DFT results

Task: estimate the r²SCAN+rVV10 result for vanadium substituting for aluminum (site 2 of 2) in D022 NbAl₃ (1 of 27 replaced).
Answer: substitution energy E_sub 1.5 eV

Q: What does MS1 give for Tl_In in tetragonal TaRu₂In (space group P4/mmm, no. 123) (1 of 8 replaced) (remark: doubtful: it includes the strain energy of another functional's geometry)?
A: The substitution energy E_sub is 1.2 eV.

Task: estimate the DFT-HSE06 result for F_O (3-fold site) in rhombohedral MgRh₂BiO₆ (space group R3, no. 146) (1 of 24 replaced) (remark: doubtful: the cells may differ in a second way, such as a distortion that only some of them made, so their differences needn't come from the stated change).
Answer: substitution energy E_sub -1.4 eV

Q: What does DFT-r2SCAN give for Ta substituting for Hf (3-fold site) in Hf4BiAsP2 (space group P-6m2) (1 in 16)?
A: The substitution energy E_sub is 1.3 eV.

Q: What does DFT-HSE06 give for B substituting for C in Si4CGe3 (space group Pmm2) (1 in 4) (remark: doubtful: it includes the strain energy of another functional's geometry)?
A: The substitution energy E_sub is -0.6 eV.

Q: What does DFT-PBEsol give for Te_Ag (5-fold site) in tetragonal Ag₆GeSO₈ (space group I4₁/amd, no. 141) (1 of 12 replaced)?
A: The substitution energy E_sub is -0.2 eV.

Task: estimate the PET-OMat-S (machine-learned potential) result for Ru_Fe in rhombohedral Nb₂Fe₃Co (space group R3̄m, no. 166) (1 of 12 replaced).
Answer: substitution energy E_sub 0.1 eV

Task: estimate the BEEF-vdW result for Cd_Ni (site 2 of 2) in rhombohedral MgNi₂SbO₆ (space group R3, no. 146) (1 of 8 replaced) (remark: doubtful: it includes the strain energy of another functional's geometry).
Answer: substitution energy E_sub 0.0 eV

Q: What does DFT-r2SCAN give for In_Sb in hexagonal Sc₃Hf₂Sb₃ (space group P6₃/mcm, no. 193) (1 of 12 replaced)?
A: The substitution energy E_sub is 1.1 eV.

Task: estimate the MACE-MPA-0 (machine-learned potential) result for Mg_In in hexagonal Cu₃In (space group P6₃/mmc, no. 194) (1 of 6 replaced).
Answer: substitution energy E_sub -0.3 eV

Task: estimate the DFT-PBEsol result for Cd_Au in hexagonal NbAu₂ (space group P6/mmm, no. 191) (1 of 18 replaced).
Answer: substitution energy E_sub 0.7 eV

Task: estimate the r²SCAN+SOC result for Sb_Pt in tetragonal Pt₂Si (1 of 16 replaced).
Answer: substitution energy E_sub 3.8 eV

Q: What does DFT-r2SCAN give for Pb_As in tetragonal LiRaAgAs₂ (space group I4̄m2, no. 119) (1 of 10 replaced)?
A: The substitution energy E_sub is 1.1 eV.

Q: What does r²SCAN+rVV10 give for vanadium substituting for tungsten in rhombohedral Cr₂Hf₂WC₅ (space group R3̄m, no. 166) (1 of 4 replaced) (remark: doubtful: it includes the strain energy of another functional's geometry)?
A: The substitution energy E_sub is -1.1 eV.

Q: What does LAK give for B_Ge (site 5 of 5) in trigonal GeC (space group P3m1, no. 156) (1 of 15 replaced) (remark: doubtful: it includes the strain energy of another functional's geometry)?
A: The substitution energy E_sub is 1.4 eV.

Q: What does DFT-HSE06 give for Al_Si (next to 10 Mo) in triclinic WMo₉Ge₄Si₂ (space group P1, no. 1) (1 of 4 replaced)?
A: The substitution energy E_sub is 0.4 eV.

Q: What does DFT-r2SCAN give for Ga substituting for Ge (next to 4 Ni, 4 Pd and 1 Ti) in TiPdNi2Ge2 (space group P4mm) (1 in 8)?
A: The substitution energy E_sub is 0.0 eV.

Q: What does SevenNet-l3i5 (machine-learned potential) give for Zr substituting for Nb in Nb2GaC MAX phase (space group P63/mmc) (1 in 16)?
A: The substitution energy E_sub is -0.5 eV.

Q: What does r²SCAN+rVV10 give for Tl_Cd in cubic BeCd₃Se₄ (space group P4̄3m, no. 215) (1 of 12 replaced)?
A: The substitution energy E_sub is 1.6 eV.

Q: What does mBEEF give for Ni_Ir in cubic Hf₂MnIr (space group Fm3̄m, no. 225) (1 of 8 replaced) (remark: doubtful: it includes the strain energy of another functional's geometry)?
A: The substitution energy E_sub is 1.5 eV.

Task: estimate the DFT-HSE06 result for Au_P in chalcopyrite-type CuPN₂ (1 of 8 replaced) (remark: doubtful: it includes the strain energy of another functional's geometry).
Answer: substitution energy E_sub 9.0 eV

Q: What does DFT-r2SCAN give for Y_Sc in cubic Mg₇Sc (space group Fm3̄m, no. 225) (1 of 8 replaced)?
A: The substitution energy E_sub is 0.1 eV.

Task: estimate the DFT-HSE06 result for As_O (site 3 of 3) in monoclinic InMoO₄F (space group C2/m, no. 12) (1 of 16 replaced).
Answer: substitution energy E_sub 4.9 eV

Task: estimate the r²SCAN+D3(BJ)-ATM result for O substituting for C in TiNb4C4 (space group I4/m) (1 in 16).
Answer: substitution energy E_sub -2.1 eV